{"compound": "ZnCo6Ta", "space_group": "Fm-3m", "system": "(331) surface", "method": "r2SCAN meta-GGA", "specific surface energy [J/m^2]": 2.4}
{"compound": "BiMoNb5Sb", "space_group": "Pmm2", "system": "(011) surface", "method": "r2SCAN meta-GGA", "specific surface energy [J/m^2]": 2.0}
{"compound": "NaLi3Hg2O4", "space_group": "Pm", "system": "(001) surface", "method": "r2SCAN meta-GGA", "specific surface energy [J/m^2]": 0.5}
{"compound": "2H-NbS2", "system": "(0001) surface", "method": "r2SCAN+rVV10", "specific surface energy [J/m^2]": 0.2}
{"compound": "Mn8BeSiB10O24Te2", "space_group": "P-4", "system": "(112) surface", "method": "r2SCAN+U", "specific surface energy [J/m^2]": 0.8}
{"compound": "Ga8PdMn3", "space_group": "P4/mmm", "system": "(100) surface", "method": "r2SCAN meta-GGA", "specific surface energy [J/m^2]": 1.0}
{"compound": "Rh3CoFe4", "space_group": "Im-3m", "system": "(321) surface", "method": "r2SCAN meta-GGA", "specific surface energy [J/m^2]": 2.4}
{"compound": "Bi3TaO8", "space_group": "P-1", "system": "(100) surface", "method": "r2SCAN meta-GGA", "specific surface energy [J/m^2]": 0.6}